First-principles data

Compound & Symmetry & System & Method & Remark & Result \\
\hline
triclinic CaF12Sb2 & #2 & p-type transport & r2SCAN+SOC & The holes are so heavy that they may hop rather than move in bands, which the calculation assumes & maximum PF/τ at 900 K 3.7 ×10¹⁰ W/(m K² s) \\
monoclinic Ca8IrMg2 & #12 & - & r2SCAN & - & magnitude of the Ir quadrupole coupling constant 363 MHz; highest-frequency Ir NQR line 182 MHz \\
rhombohedral As2Fr4Hg & #166 & - & r2SCAN+rVV10 & - & main component V_zz of the EFG tensor at Hg -70.8 ×10²¹ V/m²; η_Q(Hg) 0.00; magnitude of the Hg quadrupole coupling constant 663 MHz; highest-frequency Hg NQR line 331 MHz \\
trigonal CdMg4S5 & #156 & electrons in the conduction band & HSE06+SOC & - & Seebeck coefficient at room temperature and a carrier concentration of 1e+18 cm⁻³ -352 μV K⁻¹; Seebeck coefficient at room temperature and a carrier concentration of 1e+19 cm⁻³ -157 μV K⁻¹; Seebeck coefficient at room temperature and a carrier concentration of 1e+20 cm⁻³ -24 μV K⁻¹ \\
CoAl(110) on top of V-ended VB2(0001) & - & - & r2SCAN+rVV10 & - & wetting angle 23 degrees \\
monoclinic Ca2LaNbO6 & #7 & Ti_Nb center & r2SCAN with HSE06 band edges & - & acceptor ionization energy (0/-) 1.19 eV; transition level ε(0/-) measured down from the CBM 3.92 eV \\
rhombohedral CsHg2I6U & #148 & - & r2SCAN+U & - & main component V_zz of the EFG tensor at Hg 1.91 ×10²¹ V/m²; η_Q(Hg) 0.00 \\
Fr2AgCuF6 & I4/mmm & - & r2SCAN shifted to the HSE06 gap & - & absorption coefficient at 589 nm from direct transitions 1.4 per μm \\